Simulation summary

compound & system & method & remark & result \\
\hline
Si(001)-2×1 surface without adsorbates & band of the P-H stretch of PH2 bonded to Si (2 modes per cell) at the reacting site after the step PH3(g) → PH2* + H* (at the two atoms of one dimer (bare Si and bare Si)), 2.4 nm² surface cell & r²SCAN+rVV10 & the product may have lower forms & mean bond distance of the stretching bonds 1.425 angstrom; Cartesian interatomic force constant along the bond 19.3 eV/Å² \\
(101)-oriented alpha-cristobalite SiO$_2$ with 4.9 Q3 Si-OH surface sites per nm² & band of the antisymmetric C-H stretch of CH2 bonded to two C (mixed with the antisymmetric C-H stretch of CH3 bonded to C; one mode per cell) at the reacting site after the step O-H* + Si(nPr)(OMe)3 → O-Si(nPr)(OMe)2* + MeOH, 1.6 nm² surface cell & r²SCAN+rVV10 & the product may have lower forms & mean bond distance of the stretching bonds 1.095 angstrom; Cartesian interatomic force constant along the bond 29.2 eV/Å²; contribution of the assigned motion to the band 58 % \\
hydroxylated (-111) surface of monoclinic HfO$_2$ with 2.3 terminal OH/nm² and 2.3 bridging OH/nm² & band of the O-H stretch of OH bonded to Hf (one mode per cell) at the reacting site before the step OH* + EtSH → SEt* + H2O, 1.3 nm² surface cell & rev-vdW-DF2 & - & mean bond distance of the stretching bonds 0.972 angstrom \\
β-Si3N4(0001) with 6.0 NH2 and 6.0 NH per nm² & band of the antisymmetric C-H stretch of CH3 bonded to N (the lower in wavenumber of 2 such; one mode per cell) at the reacting site after the step N-H* + SiMe2(NMe2)2 → N-SiMe(NMe2)2* + CH4, 1.5 nm² cell & r²SCAN+rVV10 & the product may have lower forms & mean bond distance of the stretching bonds 1.099 angstrom; Cartesian interatomic force constant along the bond 27.7 eV/Å² \\
Ge(100)-(2×1) with 0.5 ML OH and 0.5 ML H (one of each on every dimer, OH all on one side of the row) & band of the Ge-O stretch of O bonded to Ge and Si (mixed with the Si-O stretch of O bonded to Ge and Si; one mode per cell) at the reacting site after the step O-H* + SiMe3(NMe2) → O-SiMe3* + HNMe2, 1.3 nm² surface cell & rev-vdW-DF2 & the product may have lower forms & mean bond distance of the stretching bonds 1.816 angstrom \\
Ru(0001) (clean) & band of the C-H stretch of CH3 bonded to Ru and Si (the 2nd highest in wavenumber of 3 such; one mode per cell) at the reacting site before the step Cl* + SiMe3* → SiMe3Cl (earlier: SiMe3Cl dissociates at its bond to Cl), 1.0 nm² surface cell & r²SCAN+rVV10 & - & mean bond distance of the stretching bonds 1.125 angstrom; Cartesian interatomic force constant along the bond 21.6 eV/Å² \\
bare Al(111) & band of the Al-Cl stretch of Cl bonded to Al (one mode per cell) at the reacting site after the step MoOCl4 → MoOCl3* + Cl*, 1.1 nm² cell & r²SCAN+rVV10 & the product may have lower forms & mean bond distance of the stretching bonds 2.181 angstrom; Cartesian interatomic force constant along the bond 9.7 eV/Å² \\
hydroxylated α-Al$_2$O$_3$(0001) (15.3 bridging OH/nm²) & band of the O-H stretch of hydrogen-bonded OH bonded to two Al and Hf (the lower in wavenumber of 2 such; one mode per cell) at the reacting site after the step O-HfCl3* + H2O → O-HfCl2(OH)* + HCl (earlier: HfCl4 binds at O-H and loses Cl as HCl), 1.4 nm² surface cell & r²SCAN+rVV10 & the product may have lower forms & mean bond distance of the stretching bonds 0.986 angstrom; Cartesian interatomic force constant along the bond 38.7 eV/Å²; H-bond contact distance between H and O 2.03 angstrom \\